Simulation summary

r²SCAN gives Ba₄Nb₂O₉ (#174) a net magnetic moment μ of 0.0 μ_B/atom.
HSE gives ordered InAs₀.₇₅P₀.₂₅ (#215) a calculated E_g of 0.7 eV.
r²SCAN gives Mo3Mn3C (Fd-3m) a maximum local magnetic moment of 3.10 Bohr magnetons, a magnetic polarization J of 0.37 T and a magnitude of the spin polarisation of the Fermi-level density of states of 14 %.
r²SCAN predicts that AsN9 (P21/c) has an elastic shear modulus of 6 GPa and a Young's modulus of 14 GPa.